At the LDA level, the (001) surface of CsGaC9Te2 (Fmmm) shows a surface energy γ of 0.06 J m-2.
According to r2SCAN, Ti$_{5}$B$_{6}$ (010) (Cmmm, no. 65) has a surface energy γ of 2.18 J m-2.
According to r2SCAN+rVV10, a neutral vacant O site (Va$_{O}$) in Ba$_{2}$BiAlO$_{6}$ (Fm$\bar{3}$m, no. 225) (O-rich regime) has a ΔE$_{f}$ of 1.68 eV.
In experiments on Bi (phase not stated), the mean surface energy is 0.521 J/m² (512 K, in vacuum or argon). According to r2SCAN+rVV10, the (01-12) surface of rhombohedral Bi (R-3m) has a surface energy γ of 0.42 J m-2.
According to r2SCAN, CsAlSnO$_{4}$ (001) (P2$_{1}$, no. 4) has a surface energy γ of 0.50 J m-2.
According to r2SCAN, Ni$_{8}$Zn$_{3}$GeSi$_{12}$ (Imm2, no. 44) (remark: 54% if the elements aren't told apart) has a surface area fraction of the dominant form on the equilibrium crystal shape of 28 %.
According to the study of doping limits (r2SCAN, against HSE06's band edges), InGeSiAs (Cc, no. 9) has a Fermi-level limit for hole doping, measured upward from the top of the valence band of 0.04 eV and an n-type doping limit below the conduction band minimum of 0.09 eV.
At the RPBE level, TiIr$_{4}$Zn$_{3}$ (110) (Im$\bar{3}$m, no. 229) shows an E$_{ads}$(C) from RPBE of 1.62 eV.